[PBE0-D3(BJ) on r2SCAN+rVV10 geometries] borosilicate glass with four B to 15 Si (modelled as Si30B8O72), reaction B-O + HCl → B-Cl + H-O of one molecule with one B-O bond, at one 1.36 Å bond picked as typical, with the attacked B bonded to 3 O, and the leaving O to 1 B and 1 Si at an angle of 143° to the bond (remark: not checked against measurements; the glass is a bond-switching model): relative energy ΔE of the reactant complex (free gas + empty glass = 0) = -0.01 eV
[transition-state theory with Eckart tunneling on ωB97M-V//ωB97X-D3(BJ)] protonolysis reaction Ta(NH2)I4(g) + NH3(g) → Ta(NH2)2I3(g) + HI(g) (remark: this method missed its lab check on rates): log10 of the per-collision reaction probability at 100 °C in the high-pressure limit = -7.3, log10 of the per-collision reaction probability at 200 °C in the high-pressure limit = -6.7, log10 of the per-collision reaction probability at 300 °C in the high-pressure limit = -6.3, log10 of the per-collision reaction probability at 400 °C in the high-pressure limit = -5.9
[DD-RSH-CAM + a hydrogenic model with r2SCAN's band mass] t-tellurium, Au(i) (remark: an unsure finite-size correction; a lower state may be missing; spin-orbit coupling matters here, and is left out; less sure for a partly filled d or f shell; this method missed its lab check): charge-state transition level (+/0) referenced to the VBM = 0.41 eV, charge-state transition level (+/0) under the CBM = 0.00 eV
[collision-limit rate theory on ωB97M-V//ωB97X-D3(BJ)] protonolysis reaction HfH3F(g) + H2(g) → HfH4(g) + HF(g) (remark: this method missed its lab check on rates; no saddle was found, and the real rate may be far lower): log10 of an upper bound on the high-pressure-limit rate coefficient in cm³ molecule⁻¹ s⁻¹ at 100 °C = -42.7, log10 of an upper bound on the high-pressure-limit rate coefficient in cm³ molecule⁻¹ s⁻¹ at 200 °C = -35.5, log10 of an upper bound on the high-pressure-limit rate coefficient in cm³ molecule⁻¹ s⁻¹ at 300 °C = -30.8, log10 of an upper bound on the high-pressure-limit rate coefficient in cm³ molecule⁻¹ s⁻¹ at 400 °C = -27.5
[r2SCAN+rVV10//rev-vdW-DF2] the reaction H2O* + I* → HI* + OH* on Mo(110) precovered with 6.2 I per nm², 1.12 nm² cell (remark: the same calculation in rev-vdW-DF2 missed its lab check on clean surfaces' barriers; the path may rise further; only an estimate, as no saddle converged): energy barrier measured from the isolated adsorbed reactants = 1.16 eV, E_a,rev (from separately adsorbed products) = 0.07 eV
[HSE06-D3(BJ)//r2SCAN+rVV10] Ge(100)-(2×1), with one H on each dimer atom, reaction Ge-H* + SiH(NMe2)3 → Ge-SiH(NMe2)2* + HNMe2 (ligand exchange on a hydrogen-ended surface), 1.28 nm² cell (remark: not checked against measurements): surface reaction barrier from the adsorbed reactant, E_act = 0.74 eV, E_TS relative to separated reactants = 0.04 eV, reverse activation energy from the adsorbed products = 0.23 eV
[r2SCAN] silicon carbide (P6_3mc), Fe substituting for Si at the 90° Si-core basal Shockley partial, 4H polytype, Burgers vector 1/3⟨1-100⟩, line along ⟨11-20⟩, glide plane (0001), core structure: glide set, with the double-period reconstruction, one defect per 12.3 Å of line (remark: this method missed its lab check in Si): segregation energy from the bulk (charge state -1) to the dislocation core (charge state 0), Fermi level at mid-gap, sign chosen so that positive means attraction = 1.38 eV, E_b to the dislocation (q = +1, E_b > 0 attractive) = 2.09 eV, E_b to the dislocation (q = 0, E_b > 0 attractive) = 1.84 eV, E_b to the dislocation (q = -1, E_b > 0 attractive) = 1.11 eV, E_b to the dislocation (q = -2, E_b > 0 attractive) = 1.11 eV
[PBEsol on HSE06 geometries] aluminum nitride, Li(Al)–Ca(Al) pair, charge -2, spin 1/2, about Cs symmetry, nucleus: Al with 4 N at 1.83 to 1.90 Å, 1.83 Å from the atom with the most spin, mean of 2 alike: ²⁷Al C_Q = -4.37 MHz, spin density integrated over the atom's Voronoi cell = 0.001 electrons
[PBEsol] gold (Fm-3m), substitutional Ru on the Au site at the 1/2⟨110⟩ 60° dislocation, b = 1/2⟨110⟩, line direction ⟨110⟩, slip plane (111), defect spacing of 8.7 Å along the line (remark: the same calculation in r2SCAN missed its lab check in other metals; only the best place tried, as it's hardly bound or is repelled): defect–dislocation binding energy, positive for attraction = 0.00 eV
[r2SCAN] rhombohedral perovskite LAO, Co(Al): shortest Co–O bond length, q = -1 = 2.02 Å, off-center displacement of Co (charge state -1) = 0.00 Å, shortest Co–O bond length, q = -2 = 2.06 Å, off-center displacement of Co (charge state -2) = 0.00 Å
[DD-r2SCAN] α-aluminum oxide, Tc(Al), net spin moment: 2 μB for charge 0, 1 μB for charge -1: charge-state transition level (0/-) referenced to the VBM = 6.55 eV, charge-state transition level (0/-) under the CBM = 3.60 eV
[HISS] O interstitial near the m-HfO2(001)/a-SiO2 interface, 2.1 Å into the monoclinic HfO2 from interface 1, bonded to 1 O at charge +2, bonded to 1 Hf + 2 Si at charge -2, Fermi level at the VBM of monoclinic HfO2, against O2 molecules (remark: one site in one model; includes a wider rearrangement of the stack; the defect moves or rebonds away from this site; its depth differs with its charge; not checked against measurements): formation energy of the +2 charge state = -3.99 eV
[PBEsol ΔSCF on r2SCAN+rVV10 geometries] aminated (001) surface of monoclinic HfO2 with 3.8 bridging NH2 and 3.8 bridging OH groups per nm², Mo atom (bonded to 2 O and 2 Cl, and to O of the surface) of intact adsorbed MoO2Cl2, adsorbed at an areal density of 0.95/nm² (remark: not checked against measurements; the surface is metastable, as it has a lower form; less sure, as electrons probably drifted into a level that the hole pulls down; less sure for a transition metal in a compound): Mo 3d5/2 BE shift relative to gas-phase MoO2Cl2 (Mo bonded to 2 O and 2 Cl) = -2.80 eV
[TASK] interstitial H near the Si(001)/Al2O3 interface, 0.1 Å into the Si from interface 1, the upper (001) face of Si against Al2O3, bonded to 1 O at charge +1, bonded to 1 Si at charge -1 (remark: one site in one model; shallow levels aren't counted): ground-state charge state in the p-type limit (E_F at the Si VBM) = 1 e, q(E_F = E_C), Si = -1 e
[r2SCAN on HSE06 geometries] monoclinic zirconium dioxide, F(O)–Cl(O) pair, charge +1, spin 1/2, on the O site with 3 Zr at a mean 2.09 Å and the O site with 3 Zr at a mean 2.09 Å, about C1 symmetry, nucleus: O with 4 Zr at 2.17 to 2.26 Å, 2.17 Å from the atom with the most spin (remark: in a test radical the isotropic part was over 25% off the all-electron value): isotropic ¹⁷O hyperfine constant A_iso = -2.62 MHz, uniaxial hyperfine constant b of the oxygen-17 nucleus (A∥ = a + 2b) = -2.76 MHz
[r2SCAN+rVV10] initially unpassivated rhodium (100) surface with fluorine adsorbed to an areal density of 13.9 atoms/nm², surface unit cell of 1.15 nm² (remark: its electronic state is in doubt): mean QTAIM (Bader) atomic charge of added F bonded to 2 Rh = -0.55 e, mean F-Rh bond length for added fluorine bonded to 2 Rh = 2.030 Å